{"compound": "AuAlS2", "space_group": "R-3m", "system": "biaxially strained by -1% in the (0001) plane", "method": "DFT (r2SCAN)", "strain normal to the (0001) plane [%]": 0.293}
{"compound": "Cs2SnHgBr6", "space_group": "R-3", "system": "+2.4% biaxial strain in the (0001) plane", "method": "hybrid DFT (HSE06)", "strain normal to the (0001) plane [%]": -2.762}
{"compound": "In3Ga4P6As", "space_group": "R3m", "system": "biaxially strained by -1.5% in the (0001) plane", "method": "hybrid DFT (HSE06)", "strain normal to the (0001) plane [%]": 0.751}
{"compound": "InGaNAs", "space_group": "R3m", "system": "biaxially strained by -2% in the (0001) plane", "method": "DFT (r2SCAN)", "strain normal to the (0001) plane [%]": 1.082}
{"compound": "Sr2CaO3", "space_group": "P-3m1", "system": "biaxially strained by +0.5% in the (0001) plane", "method": "DFT (r2SCAN)", "strain normal to the (0001) plane [%]": -0.323}
{"compound": "CaZn2P2", "space_group": "P-3m1", "system": "biaxially strained by +3% in the (0001) plane", "method": "DFT-PBEsol", "strain normal to the (0001) plane [%]": -1.687}
{"compound": "ScPt2Zn3", "space_group": "P6/mmm", "system": "biaxially strained by +1% in the (0001) plane", "method": "DFT (r2SCAN)", "strain normal to the (0001) plane [%]": -0.724}
{"compound": "Ga2AlNP2", "space_group": "P3m1", "system": "biaxially strained by +1% in the (0001) plane", "method": "DFT (r2SCAN)", "strain normal to the (0001) plane [%]": -0.451}
{"compound": "SrLaPSe", "space_group": "R3m", "system": "biaxially strained by +1.6% in the (0001) plane", "method": "DFT (r2SCAN)", "strain normal to the (0001) plane [%]": -1.268}
{"compound": "HfTi2Te6", "space_group": "P-31m", "system": "-1% biaxial strain in the (0001) plane", "method": "r2SCAN+D3(BJ)", "strain normal to the (0001) plane [%]": 0.685}
{"compound": "Ca2AuO2Br", "space_group": "R-3m", "system": "-3% biaxial strain in the (0001) plane", "method": "DFT (r2SCAN)", "strain normal to the (0001) plane [%]": 2.020}
{"compound": "InSiS3", "space_group": "P-31m", "system": "biaxially strained by -0.5% in the (0001) plane", "method": "HSE06+D3", "strain normal to the (0001) plane [%]": 0.344}
{"compound": "KAlSbH", "space_group": "R3m", "system": "biaxially strained by +2% in the (0001) plane", "method": "DFT (r2SCAN)", "strain normal to the (0001) plane [%]": -0.793}
{"compound": "3R-molybdenum(IV) telluride", "space_group": "R3m", "system": "biaxially strained by +3% in the (0001) plane", "method": "r2SCAN+rVV10", "strain normal to the (0001) plane [%]": -2.221}
{"compound": "HgScAu2Si2", "space_group": "P-6m2", "system": "+3% biaxial strain in the (0001) plane", "method": "DFT (r2SCAN)", "strain normal to the (0001) plane [%]": -2.882}
{"compound": "PdAu2Zn2", "space_group": "R-3m", "system": "biaxially strained by -0.5% in the (0001) plane", "method": "DFT (r2SCAN)", "strain normal to the (0001) plane [%]": 0.641}
{"compound": "Ti6N", "space_group": "P-31m", "system": "+0.5% biaxial strain in the (0001) plane", "method": "DFT (r2SCAN)", "strain normal to the (0001) plane [%]": -0.287}
{"compound": "GaAlBAs3", "space_group": "P3m1", "system": "+1.5% biaxial strain in the (0001) plane", "method": "DFT (r2SCAN)", "strain normal to the (0001) plane [%]": -0.577}
{"compound": "Pb4SnS4Se", "space_group": "R-3m", "system": "biaxially strained by -1% in the (0001) plane", "method": "DFT (r2SCAN)", "strain normal to the (0001) plane [%]": 1.026}
{"compound": "KNaCu2Se2", "space_group": "P-3m1", "system": "biaxially strained by -3% in the (0001) plane", "method": "hybrid DFT (HSE06)", "strain normal to the (0001) plane [%]": 2.041}
{"compound": "LiVTe2", "space_group": "P6_3/mmc", "system": "biaxially strained by +2% in the (0001) plane", "method": "hybrid DFT (HSE06)", "strain normal to the (0001) plane [%]": -1.338}
{"compound": "D019 Fe3Sn", "space_group": "P6_3/mmc", "system": "biaxially strained by -1.2% in the (0001) plane", "method": "DFT (r2SCAN)", "strain normal to the (0001) plane [%]": 0.667}
{"compound": "LaY2NC2", "space_group": "P-3m1", "system": "biaxially strained by +2% in the (0001) plane", "method": "DFT (r2SCAN)", "strain normal to the (0001) plane [%]": -1.334}
{"compound": "ordered Sc0.5Al0.5N", "space_group": "R3m", "system": "biaxially strained by +3% in the (0001) plane", "method": "DFT (r2SCAN)", "strain normal to the (0001) plane [%]": -1.700}
{"compound": "Zr2SnPtSe8", "space_group": "P3m1", "system": "+2% biaxial strain in the (0001) plane", "method": "r2SCAN+D3(BJ)", "strain normal to the (0001) plane [%]": -1.713}
{"compound": "NaLi2AcP2", "space_group": "P-3m1", "system": "biaxially strained by -4.5% in the (0001) plane", "method": "DFT (r2SCAN)", "strain normal to the (0001) plane [%]": 2.645}
{"compound": "Ir4P4Te3S", "space_group": "R3", "system": "+3% biaxial strain in the (0001) plane", "method": "hybrid DFT (HSE06)", "strain normal to the (0001) plane [%]": -2.118}
{"compound": "In2Ga3As4Sb", "space_group": "R3m", "system": "biaxially strained by -1% in the (0001) plane", "method": "DFT (r2SCAN)", "strain normal to the (0001) plane [%]": 0.502}
{"compound": "Mg2Cd2HgTe5", "space_group": "R3m", "system": "-3.6% biaxial strain in the (0001) plane", "method": "hybrid DFT (HSE06)", "strain normal to the (0001) plane [%]": 2.929}
{"compound": "NaGeCl3", "space_group": "R3c", "system": "+2.25% biaxial strain in the (0001) plane", "method": "DFT (r2SCAN)", "remark": "doubtful: two programs disagree under PBEsol", "strain normal to the (0001) plane [%]": -1.845}
{"compound": "InGaAl3N5", "space_group": "R3m", "system": "-1.5% biaxial strain in the (0001) plane", "method": "DFT (r2SCAN)", "strain normal to the (0001) plane [%]": 0.627}
{"compound": "HfSnPtSe6", "space_group": "R3", "system": "+2.4% biaxial strain in the (0001) plane", "method": "r2SCAN+D3(BJ)", "strain normal to the (0001) plane [%]": -2.481}